Calculated properties

At the PBEsol on r²SCAN geometries level, a Ti vacancy (in the electrode's outer plane; nearest its centre are Ti at 1.6 Å, O at 1.7 Å and N at 2.2 Å) in a stack of TiN(001)/a-HfO₂/TiN(001) (+5.2 O/nm²) (remark: atoms' shifts narrowly missed their lab check; one small model of the interface; the stack has a lower, rebuilt form; atoms move off their sites) shows an initial-state O 1s binding-energy shift caused by the defect (one atom 3.1 Å from the defect's centre) of 0.00 eV, an initial-state Ti 2p binding-energy shift caused by the defect (one atom 3.2 Å from the defect's centre, the lower in value of 2 sorts there) of 0.01 eV, an initial-state Ti 2p binding-energy shift caused by the defect (one atom 3.2 Å from the defect's centre, the higher in value of 2 sorts there) of 0.10 eV, an initial-state O 1s binding-energy shift caused by the defect (one atom 3.4 Å from the defect's centre) of 0.01 eV and an initial-state Hf 4f binding-energy shift caused by the defect (one atom 3.4 Å from the defect's centre) of 0.01 eV.
At the PBEsol on r²SCAN geometries level, an O vacancy (3.8 Å into the amorphous HfO2 from the electrode's outer plane; nearest its centre are O at 1.8 Å, O at 1.9 Å and O at 2.0 Å) in a stack of amorphous HfO2 between TaN(001) electrodes with 4.8 more O per nm² (remark: atoms' shifts narrowly missed their lab check; one small model of the interface; the stack has a lower, rebuilt form) shows an initial-state O 1s binding-energy shift caused by the defect (one atom 1.8 Å from the defect's centre) of 0.51 eV, an initial-state O 1s binding-energy shift caused by the defect (one atom 1.9 Å from the defect's centre) of 0.42 eV, an initial-state O 1s binding-energy shift caused by the defect (one atom 2.0 Å from the defect's centre) of 0.38 eV, an initial-state Hf 4f binding-energy shift caused by the defect (mean over 2 atoms 2.0 Å from the defect's centre) of 0.17 eV, an initial-state Hf 4f binding-energy shift caused by the defect (one atom 2.2 Å from the defect's centre) of 0.04 eV and an initial-state O 1s binding-energy shift caused by the defect (one atom 2.5 Å from the defect's centre) of 0.31 eV.